First-principles data

Q: What does optB88-vdW//rev-vdW-DF2 give for CH3N(CH)CH* → CH3NCH* + CH* on Al/Ir-terminated IrAl(110) (remark: the same calculation in rev-vdW-DF2 missed its lab check)?
A: The activation barrier relative to the adsorbed reactant is 1.50 eV.

Q: What does rev-vdW-DF2 give for CNH2* → CNH* + H* on Rh(111) (remark: this method missed its lab check)?
A: The activation barrier relative to the adsorbed reactant is 1.37 eV.

Q: What does rev-vdW-DF2 give for decomposition of adsorbed CC(C)O to adsorbed CCO and adsorbed atomic carbon on the Mo(110) surface (remark: this method missed its lab check)?
A: The activation barrier relative to the adsorbed reactant is 0.70 eV.

Q: What does rev-vdW-DF2 give for the reaction Ru(acac)(CO)* → Ru(CO)* + acac* on Ru/Si-terminated CsCl-type RuSi(110) (acac: acetylacetonate) (remark: this method missed its lab check)?
A: The activation barrier relative to the adsorbed reactant is 1.19 eV.

Task: estimate the r2SCAN+rVV10//rev-vdW-DF2 result for the reaction Ta(HN(CH3)2)(N(CH3)2)(NH)* → Ta(N(CH3)2)(NH)* + HN(CH3)2* on N-terminated ε-TaN(10-11) (remark: the same calculation in rev-vdW-DF2 missed its lab check).
Answer: activation barrier relative to the adsorbed reactant 1.43 eV

Q: What does rev-vdW-DF2 give for the reaction AlH2(Me-amd)* → AlH2* + Me-amd* on Al-terminated θ-CuAl2(001) (Me-amd: N,N'-dimethylacetamidinate) (remark: this method missed its lab check; DFT didn't follow the whole path)?
A: The activation barrier relative to the adsorbed reactant is 0.71 eV and the ETS − E(gas-phase reactant) is -1.47 eV.

Q: What does RPBE//rev-vdW-DF2 give for the reaction C2H2* → 2 CH* on Si-terminated tetragonal MoSi2(112) precovered with 7.3 Si per nm² (lateral cell area: 1.24 nm²) (remark: the surface itself rearranges; the layer rearranges into a lower form than its reference; the barrier may be too high, as the path starts above the reactants' lowest state; counts from the reactant's rearranged layer; the top may be too high, as its layer is in a higher form than the reactant's; the search may have missed a lower arrangement of the layer)?
A: The activation barrier relative to the adsorbed reactant is 2.03 eV.

Task: estimate the rev-vdW-DF2 result for the loss of one F ligand from Al(CH3CH(CH2)CH3)F2* to form Al(CH3CH(CH2)CH3)F* + F* on γ-TiAl(110) (Al-terminated) (remark: this method missed its lab check).
Answer: activation barrier relative to the adsorbed reactant 0.62 eV and ETS − E(gas-phase reactant) -1.42 eV

Q: What does rev-vdW-DF2 give for SiH2CH3_ads → CH3_ads + SiH2_ads on ScSi(010) (Sc/Si-term., c < a < b) (remark: this method missed its lab check; the program warned about an electronic state)?
A: The activation barrier relative to the adsorbed reactant is 0.67 eV.

Task: estimate the optB88-vdW//rev-vdW-DF2 result for SiCl2I(a) → SiClI(a) + Cl(a) on the Si-terminated (112) face of the tetragonal polymorph of WSi2 (remark: the same calculation in rev-vdW-DF2 missed its lab check; the saddle has no imaginary mode on a rigid slab).
Answer: activation barrier relative to the adsorbed reactant 0.21 eV

Q: What does RPBE//rev-vdW-DF2 give for CH2CCCHCH2CHC* → CCHCH2CHC* + CH2C* on Ir(111)?
A: The activation barrier relative to the adsorbed reactant is 0.79 eV.

Task: estimate the RPBE//rev-vdW-DF2 result for the reaction CH2N* → HCN* + H* on Al-terminated RuAl(100).
Answer: activation barrier relative to the adsorbed reactant 2.04 eV

Task: estimate the optB88-vdW//rev-vdW-DF2 result for the splitting of surface-bound HI into adsorbed hydrogen and iodine atoms on Cu(111) (remark: the same calculation in rev-vdW-DF2 missed its lab check; the path may rise further; only an estimate, as no saddle converged).
Answer: activation barrier relative to the adsorbed reactant 0.01 eV and ETS − E(gas-phase reactant) -0.36 eV

Q: What does r2SCAN+rVV10//rev-vdW-DF2 give for the fragmentation of the cyclic adsorbate C(CH2CH3)(SiI3)CHCHCHCH into ethyl-Cp and SiI3 adspecies on the nickel/silicon-terminated (111) facet of NiSi (remark: the same calculation in rev-vdW-DF2 missed its lab check; the saddle is mainly another motion than the bond's breaking; further bonds break past the saddle)?
A: The activation barrier relative to the adsorbed reactant is 0.91 eV and the ETS − E(gas-phase reactant) is -1.23 eV.

Q: What does r2SCAN+rVV10//rev-vdW-DF2 give for splitting of chemisorbed Co(CO) into a cobalt adatom and adsorbed CO on Co(0001) (remark: the same calculation in rev-vdW-DF2 missed its lab check)?
A: The activation barrier relative to the adsorbed reactant is 0.04 eV.

Q: What does r2SCAN+rVV10//rev-vdW-DF2 give for Co(CO)2* → Co(CO)* + CO* on Al/Co-terminated CoAl(110) (remark: the same calculation in rev-vdW-DF2 missed its lab check; the energy of spin polarization is rev-vdW-DF2's; the slab's lower magnetic state isn't used)?
A: The activation barrier relative to the adsorbed reactant is 0.49 eV.

Q: What does optB88-vdW//rev-vdW-DF2 give for CH2CHC(O)CHCCHC* → CHCHC(O)CHCCHC* + H* on Ni(111) (remark: the same calculation in rev-vdW-DF2 missed its lab check)?
A: The activation barrier relative to the adsorbed reactant is 0.98 eV.

Q: What does rev-vdW-DF2 give for the breakup of surface-bound SiClI into surface-bound SiCl and I fragments on (021)-oriented, Si-terminated C49 TiSi2 (crystal axes chosen so that a < c < b) (remark: this method missed its lab check; the saddle is mainly another motion than the bond's breaking)?
A: The activation barrier relative to the adsorbed reactant is 0.17 eV.

Q: What does rev-vdW-DF2 give for AlH2(CH3)* → AlH2* + CH3* on Al-terminated Al3Ti(110) (remark: this method missed its lab check)?
A: The activation barrier relative to the adsorbed reactant is 0.55 eV and the ETS − E(gas-phase reactant) is -1.41 eV.

Q: What does optB88-vdW//rev-vdW-DF2 give for the dissociation of Mo(NH2)(CO)4* into Mo(NH2)(CO)3* and CO* on Mo/N-terminated β-Mo2N(001) (remark: the same calculation in rev-vdW-DF2 missed its lab check)?
A: The activation barrier relative to the adsorbed reactant is 0.13 eV.

Task: estimate the RPBE//rev-vdW-DF2 result for the reaction Hf(N(CH3)2)2(NH2)* → Hf(HN(CH3)2)(N(CH3)2)(NH)* on Hf/N-terminated HfN(100) (remark: the program warned about an electronic state).
Answer: activation barrier relative to the adsorbed reactant 0.62 eV

Task: estimate the r2SCAN+rVV10//rev-vdW-DF2 result for H atom transfer from adsorbed SiHN(CH3)2 to the Si-terminated NbSi2(10-12) surface, leaving SiN(CH3)2* (remark: the same calculation in rev-vdW-DF2 missed its lab check).
Answer: activation barrier relative to the adsorbed reactant 0.13 eV

Task: estimate the optB88-vdW//rev-vdW-DF2 result for the decomposition of adsorbed cyclo[CH2CH2CHCHCH] to adsorbed cyclopentadiene and an adsorbed hydrogen atom on the Co/Si-terminated (110) face of CoSi2 (remark: the same calculation in rev-vdW-DF2 missed its lab check; the barrier may be too low, as DFT didn't follow the whole path).
Answer: activation barrier relative to the adsorbed reactant 0.86 eV

Q: What does rev-vdW-DF2 give for hydrogen transfer from adsorbed CHNH to the Si-terminated HfSi(210) surface (b < c < a setting) to form adsorbed CNH (remark: this method missed its lab check)?
A: The activation barrier relative to the adsorbed reactant is 0.86 eV.

Q: What does r2SCAN+rVV10//rev-vdW-DF2 give for the loss of one H atom from adsorbed CH3OH to the Co/Si-terminated CoSi(100) surface, leaving CH2OH* and H* (remark: the same calculation in rev-vdW-DF2 missed its lab check; the slab's lower magnetic state isn't used)?
A: The activation barrier relative to the adsorbed reactant is 1.05 eV and the ETS − E(gas-phase reactant) is 0.05 eV.

Q: What does RPBE//rev-vdW-DF2 give for the reaction CCH2CH2CCCH2CHC* → CCH2CH2CCCHCHC* + H* on Ru(0001)?
A: The activation barrier relative to the adsorbed reactant is 0.82 eV.

Task: estimate the optB88-vdW//rev-vdW-DF2 result for the loss of one Br atom from adsorbed TiBr3 to the N/Ti-terminated TiN(100) surface, leaving TiBr2* and Br* (remark: the same calculation in rev-vdW-DF2 missed its lab check).
Answer: activation barrier relative to the adsorbed reactant 0.69 eV

Q: What does RPBE//rev-vdW-DF2 give for the reaction CH3F(a) → CH3(a) + F(a) on δ-Ni2Si(100), Ni termination, b < a < c axis convention?
A: The activation barrier relative to the adsorbed reactant is 1.32 eV and the ETS − E(gas-phase reactant) is 1.31 eV.

Task: estimate the rev-vdW-DF2 result for SiBr2CH3* → CH3* + SiBr2* on Si-terminated TaSi2(10-12) (remark: this method missed its lab check).
Answer: activation barrier relative to the adsorbed reactant 0.91 eV

Task: estimate the optB88-vdW//rev-vdW-DF2 result for H atom transfer from adsorbed CH2CHCH to the Si-terminated NiSi2(111) surface, leaving CHCHCH* (remark: the same calculation in rev-vdW-DF2 missed its lab check).
Answer: activation barrier relative to the adsorbed reactant 1.24 eV

Q: What does RPBE//rev-vdW-DF2 give for the reaction SiH3CH3* → CH3* + SiH3* on Si-terminated IrSi(011) (axes b < a < c) precovered with 3.2 (Cp) per nm² (lateral cell area: 1.57 nm²) (remark: only an estimate, as no saddle converged; the reactant is unbound in this method, so this means little)?
A: The activation barrier relative to the adsorbed reactant is 3.21 eV.

Task: estimate the optB88-vdW//rev-vdW-DF2 result for the formation of CCCC* and C2* from open-chain C6* on NiAl(110) terminated with both Al and Ni atoms (chain-C6: a chain of bare carbon atoms) (remark: the same calculation in rev-vdW-DF2 missed its lab check).
Answer: activation barrier relative to the adsorbed reactant 1.17 eV